Compound	Symmetry	Functional	Result
YMgAl3	Cmcm	DFT (r2SCAN)	PDOS(EF) of yttrium 4d orbitals per eV per atom of Y 0.49; PDOS(EF) of aluminum 3p orbitals per eV per atom of Al 0.23
Ti6RuGa3	P21/m	DFT (r2SCAN)	PDOS(EF) of titanium 3d orbitals per eV per atom of Ti 0.81; PDOS(EF) of ruthenium 4d orbitals per eV per atom of Ru 0.17; PDOS(EF) of gallium 4s orbitals per eV per atom of Ga 0.008; PDOS(EF) of gallium 4p orbitals per eV per atom of Ga 0.14
LaAg2Sn	Fm-3m	DFT (r2SCAN)	PDOS(EF) of lanthanum 5d orbitals per eV per atom of La 0.58; PDOS(EF) of lanthanum 4f orbitals per eV per atom of La 0.19; PDOS(EF) of silver 4d orbitals per eV per atom of Ag 0.038; PDOS(EF) of tin 5s orbitals per eV per atom of Sn 0.10; PDOS(EF) of tin 5p orbitals per eV per atom of Sn 0.33
La2CuZn3	Fmmm	DFT (r2SCAN)	PDOS(EF) of lanthanum 5d orbitals per eV per atom of La 1.20; PDOS(EF) of lanthanum 4f orbitals per eV per atom of La 0.14; PDOS(EF) of copper 3d orbitals per eV per atom of Cu 0.078; PDOS(EF) of zinc 3d orbitals per eV per atom of Zn 0.010
bixbyite-type U2N3	-	DFT (r2SCAN)	PDOS(EF) of uranium 6d orbitals per eV per atom of U 0.070; PDOS(EF) of uranium 5f orbitals per eV per atom of U 1.74; PDOS(EF) of nitrogen 2p orbitals per eV per atom of N 0.022
InSn3Bi	Pnma	r2SCAN+rVV10	PDOS(EF) of indium 5s orbitals per eV per atom of In 0.12; PDOS(EF) of indium 5p orbitals per eV per atom of In 0.29; PDOS(EF) of tin 5s orbitals per eV per atom of Sn 0.085; PDOS(EF) of tin 5p orbitals per eV per atom of Sn 0.40; PDOS(EF) of bismuth 6s orbitals per eV per atom of Bi 0.034; PDOS(EF) of bismuth 6p orbitals per eV per atom of Bi 0.50
CaSc4S6	Cmcm	DFT (r2SCAN)	PDOS(EF) of calcium 3d orbitals per eV per atom of Ca 0.066; PDOS(EF) of scandium 3d orbitals per eV per atom of Sc 0.86; PDOS(EF) of sulfur 3p orbitals per eV per atom of S 0.060
ScCoAs	P21/m	DFT (r2SCAN)	PDOS(EF) of scandium 3d orbitals per eV per atom of Sc 0.36; PDOS(EF) of cobalt 3d orbitals per eV per atom of Co 0.78; PDOS(EF) of arsenic 4s orbitals per eV per atom of As 0.005; PDOS(EF) of arsenic 4p orbitals per eV per atom of As 0.091
Ag4MnCl6F	F-43m	r2SCAN+U+rVV10	PDOS(EF) of silver 4d orbitals per eV per atom of Ag 0.35; PDOS(EF) of manganese 3d orbitals per eV per atom of Mn 0.66; PDOS(EF) of chlorine 3p orbitals per eV per atom of Cl 0.39; PDOS(EF) of fluorine 2p orbitals per eV per atom of F 0.049
Pd7CuSb2	I4/mmm	DFT (r2SCAN)	PDOS(EF) of palladium 4d orbitals per eV per atom of Pd 0.24; PDOS(EF) of copper 3d orbitals per eV per atom of Cu 0.25; PDOS(EF) of antimony 5s orbitals per eV per atom of Sb 0.059; PDOS(EF) of antimony 5p orbitals per eV per atom of Sb 0.42
Sr4Pd2In3	C2/m	DFT (r2SCAN)	PDOS(EF) of strontium 4d orbitals per eV per atom of Sr 0.41; PDOS(EF) of palladium 4d orbitals per eV per atom of Pd 0.15; PDOS(EF) of indium 5s orbitals per eV per atom of In 0.037; PDOS(EF) of indium 5p orbitals per eV per atom of In 0.48
Nb3As2	P4/m	DFT (r2SCAN)	PDOS(EF) of niobium 4d orbitals per eV per atom of Nb 0.81; PDOS(EF) of arsenic 4s orbitals per eV per atom of As 0.011; PDOS(EF) of arsenic 4p orbitals per eV per atom of As 0.081
Ca3Pt	Cmcm	r2SCAN+rVV10	PDOS(EF) of calcium 3d orbitals per eV per atom of Ca 0.32; PDOS(EF) of platinum 5d orbitals per eV per atom of Pt 0.066
VCr4Ir5	P4/mmm	DFT (r2SCAN)	PDOS(EF) of vanadium 3d orbitals per eV per atom of V 1.44; PDOS(EF) of chromium 3d orbitals per eV per atom of Cr 1.05; PDOS(EF) of iridium 5d orbitals per eV per atom of Ir 0.75
BaRu2Sn2B	P4/mmm	DFT (r2SCAN)	PDOS(EF) of barium 5d orbitals per eV per atom of Ba 0.28; PDOS(EF) of ruthenium 4d orbitals per eV per atom of Ru 0.33; PDOS(EF) of tin 5s orbitals per eV per atom of Sn 0.095; PDOS(EF) of tin 5p orbitals per eV per atom of Sn 0.35; PDOS(EF) of boron 2p orbitals per eV per atom of B 0.039
KPtNpS3	Cmcm	DFT (r2SCAN)	PDOS(EF) of platinum 5d orbitals per eV per atom of Pt 0.50; PDOS(EF) of neptunium 6d orbitals per eV per atom of Np 0.050; PDOS(EF) of neptunium 5f orbitals per eV per atom of Np 0.61; PDOS(EF) of sulfur 3p orbitals per eV per atom of S 0.20
BiHfSnO6	P42nm	DFT (r2SCAN)	PDOS(EF) of bismuth 6s orbitals per eV per atom of Bi 0.46; PDOS(EF) of bismuth 6p orbitals per eV per atom of Bi 0.012; PDOS(EF) of hafnium 5d orbitals per eV per atom of Hf 0.11; PDOS(EF) of tin 5s orbitals per eV per atom of Sn 0.010; PDOS(EF) of tin 5p orbitals per eV per atom of Sn 0.015; PDOS(EF) of oxygen 2p orbitals per eV per atom of O 0.19
FeCoB2	Pmn21	DFT (r2SCAN)	PDOS(EF) of iron 3d orbitals per eV per atom of Fe 0.96; PDOS(EF) of cobalt 3d orbitals per eV per atom of Co 0.61; PDOS(EF) of boron 2p orbitals per eV per atom of B 0.097
La3AgSn2	Pnma	DFT (r2SCAN)	PDOS(EF) of lanthanum 5d orbitals per eV per atom of La 0.60; PDOS(EF) of lanthanum 4f orbitals per eV per atom of La 0.051; PDOS(EF) of silver 4d orbitals per eV per atom of Ag 0.034; PDOS(EF) of tin 5s orbitals per eV per atom of Sn 0.006; PDOS(EF) of tin 5p orbitals per eV per atom of Sn 0.13
Y3RuGa3Sn2	P-62m	DFT (r2SCAN)	PDOS(EF) of yttrium 4d orbitals per eV per atom of Y 0.39; PDOS(EF) of ruthenium 4d orbitals per eV per atom of Ru 0.32; PDOS(EF) of gallium 4s orbitals per eV per atom of Ga 0.034; PDOS(EF) of gallium 4p orbitals per eV per atom of Ga 0.17; PDOS(EF) of tin 5s orbitals per eV per atom of Sn 0.004; PDOS(EF) of tin 5p orbitals per eV per atom of Sn 0.18
CaY3Se4	Cmmm	DFT (r2SCAN)	PDOS(EF) of calcium 3d orbitals per eV per atom of Ca 0.26; PDOS(EF) of yttrium 4d orbitals per eV per atom of Y 0.88; PDOS(EF) of selenium 4p orbitals per eV per atom of Se 0.068
MgZrAg2	Fm-3m	DFT (r2SCAN)	PDOS(EF) of zirconium 4d orbitals per eV per atom of Zr 1.06; PDOS(EF) of silver 4d orbitals per eV per atom of Ag 0.057
BaNiGa	C2/m	r2SCAN+rVV10	PDOS(EF) of barium 5d orbitals per eV per atom of Ba 0.40; PDOS(EF) of nickel 3d orbitals per eV per atom of Ni 0.40; PDOS(EF) of gallium 4s orbitals per eV per atom of Ga 0.021; PDOS(EF) of gallium 4p orbitals per eV per atom of Ga 0.41
Sc3PtGa2	P4/mmm	DFT (r2SCAN)	PDOS(EF) of scandium 3d orbitals per eV per atom of Sc 0.42; PDOS(EF) of platinum 5d orbitals per eV per atom of Pt 0.21; PDOS(EF) of gallium 4s orbitals per eV per atom of Ga 0.037; PDOS(EF) of gallium 4p orbitals per eV per atom of Ga 0.18
BaYCu10	Pmmm	DFT (r2SCAN)	PDOS(EF) of barium 5d orbitals per eV per atom of Ba 0.63; PDOS(EF) of yttrium 4d orbitals per eV per atom of Y 1.08; PDOS(EF) of copper 3d orbitals per eV per atom of Cu 0.12
TiVCAs	P-6m2	DFT (r2SCAN)	PDOS(EF) of titanium 3d orbitals per eV per atom of Ti 0.46; PDOS(EF) of vanadium 3d orbitals per eV per atom of V 0.62; PDOS(EF) of carbon 2p orbitals per eV per atom of C 0.042; PDOS(EF) of arsenic 4s orbitals per eV per atom of As 0.011; PDOS(EF) of arsenic 4p orbitals per eV per atom of As 0.17
Sc2VCo3	R-3m	DFT (r2SCAN)	PDOS(EF) of scandium 3d orbitals per eV per atom of Sc 0.41; PDOS(EF) of vanadium 3d orbitals per eV per atom of V 0.90; PDOS(EF) of cobalt 3d orbitals per eV per atom of Co 0.58
Ba3Au2Ge2	Immm	DFT (r2SCAN)	PDOS(EF) of barium 5d orbitals per eV per atom of Ba 0.55; PDOS(EF) of gold 5d orbitals per eV per atom of Au 0.036; PDOS(EF) of germanium 4s orbitals per eV per atom of Ge 0.019; PDOS(EF) of germanium 4p orbitals per eV per atom of Ge 0.60
PrMn7O12	C2/m	r2SCAN+U	PDOS(EF) of praseodymium 5d orbitals per eV per atom of Pr 0.014; PDOS(EF) of manganese 3d orbitals per eV per atom of Mn 0.20; PDOS(EF) of oxygen 2p orbitals per eV per atom of O 0.096
CrPd4Ag	Pmmm	DFT (r2SCAN)	PDOS(EF) of chromium 3d orbitals per eV per atom of Cr 1.63; PDOS(EF) of palladium 4d orbitals per eV per atom of Pd 0.85; PDOS(EF) of silver 4d orbitals per eV per atom of Ag 0.11
Sr3Zn2In	Cmmm	DFT (r2SCAN)	PDOS(EF) of strontium 4d orbitals per eV per atom of Sr 0.65; PDOS(EF) of zinc 3d orbitals per eV per atom of Zn 0.004; PDOS(EF) of indium 5s orbitals per eV per atom of In 0.046; PDOS(EF) of indium 5p orbitals per eV per atom of In 0.73
HfGaGe	Cmcm	DFT (r2SCAN)	PDOS(EF) of hafnium 5d orbitals per eV per atom of Hf 0.64; PDOS(EF) of gallium 4s orbitals per eV per atom of Ga 0.027; PDOS(EF) of gallium 4p orbitals per eV per atom of Ga 0.26; PDOS(EF) of germanium 4s orbitals per eV per atom of Ge 0.024; PDOS(EF) of germanium 4p orbitals per eV per atom of Ge 0.084